CHC(O)CCHC adsorbed on Ir(100) by rev-vdW-DF2 => minimum adsorbate–surface C–Ir distance 1.93 Å, r_max(C–C), adsorbate-internal bonds 1.51 Å, length of the C–H bond in the adsorbed state 1.10 Å, length of the C–O bond in the adsorbed state 1.22 Å
CH3C(O)CHCCH2 adsorbed on Si-terminated IrSi(011) (axes b < a < c) precovered with 2.5 OH per nm², slab cell with a surface area of 1.57 nm² by rev-vdW-DF2 => minimum adsorbate–surface C–Ir distance 2.17 Å, minimum adsorbate–surface C–Si distance 1.88 Å, minimum adsorbate–surface O–Si distance 1.74 Å, r_max(C–C), adsorbate-internal bonds 1.48 Å, length of the C–O bond in the adsorbed state 1.33 Å